Calculated properties

[hybrid DFT (HSE06)] BaAuH2 (#14): computed band gap E_g = 1.69 eV
[r²SCAN+U] FrNiFeF6 (Imma): computed band gap E_g = 2.40 eV